Simulation summary

| compound | space group | system | method | remark | interatomic distance for the most elongated Pd–Pd neighbor pair under 11.2% tensile strain [angstrom] | interatomic distance for the most elongated Pd–Pd neighbor pair under 12.5% tensile strain [angstrom] |
|---|---|---|---|---|---|---|
| palladium (Pd) | Fm3̄m | under [110] uniaxial tensile stress | r²SCAN | a lower, probably false magnetic state was set aside; run without spin, though a magnetic state lies lower at the highest stress | 3.076 | 3.110 |